Computed values

Crystal; Space group; Case; Method; Mean QTAIM charge q(In) of 2 atoms 3.1 Å from the centre of the defect [e]; Bader atomic charge at a single Zn site (distance to defect centre: 3.2 Å) [e]; Bader atomic charge at a single O site (distance to defect centre: 3.3 Å) [e]; Mean QTAIM charge q(Zn) of 2 atoms 3.9 Å from the centre of the defect [e]; Mean QTAIM charge q(O) of 2 atoms 3.9 Å from the centre of the defect [e]; Bader atomic charge at a single O site (distance to defect centre: 5.9 Å) [e]
InGaZnO4; P2/m, monoclinic; Hf substitutional on In paired with the O self-interstitial, ordered Ga and Zn rows, Q = +1, sites and coordination: In (6 × O at 2.17–2.23 Å) and O (1 × Ga at 1.94 Å + 3 × In at 2.21–2.23 Å); DFT-r2SCAN; 1.95; 1.33; -1.32; 1.33; -1.29; -1.30